Simulation summary

Crystal	Space group	System	Theory	Remark	Result
MgCo7O8	P3m1	+1.5% uniaxial strain along [0001]	rigid-ion Morse (force field)	not the ground state	energy relative to the unstrained cell 0.619 meV/atom; uniaxial stress, positive in tension 1.157 GPa
Sn3Si5	P-43m	+1.2% uniaxial strain along [111]	PBEsol	-	volume 25.2 Å³ per atom
ordered Ta0.5Nb0.5C	R-3m, no. 166	-	PW91	-	theoretical band gap 0.00 eV
SnHfSi2S8	Pmmm, no. 47	-	PBE	-	volume 20.9 Å³ per atom
YMnS3	Pm-3m	-	PET-OMat-S (machine-learned potential)	-	lowest optical phonon at the zone centre (negative if imaginary) -167.1 cm⁻¹
GdAgPb	P63/mmc	-	PET-OMat-S (machine-learned potential)	-	volume 25.5 Å³ per atom
Ba3Ti2ZrO9	Cmmm	-0.8% biaxial strain in the (001) plane	PBE	doubtful	hole mass (harmonic mean over directions) 1.304 m_e
PbCNi3	Pm-3m, no. 221	-	LDA	-	density of states within about 0.2 eV of the Fermi level 0.655 states/eV per atom; shear modulus (Hill average) 53.88 GPa; Young's modulus (Hill average) 149.2 GPa; elastic constant C11 339.9 GPa; elastic constant C12 151.6 GPa; elastic constant C44 36.41 GPa
SiTiN	Pmn21	-	LAK	doubtful: it includes the strain energy of another functional's geometry	formation energy -0.41 eV per atom
Cs2Pb2Cl3Br3	P-4m2, no. 115	-	PBE	-	volume 40.6 Å³ per atom
In4Se3S	P-6m2	-	PBE+D3(BJ)	-	density 5.323 g/cm³; mean distance to the nearest neighbour 2.627 Å; lattice constant a 3.994 Å; lattice constant c 32.89 Å
CsMgBi	P4/nmm, no. 129	-	PBEsol	without LO-TO splitting	highest zone-center phonon frequency 237 cm⁻¹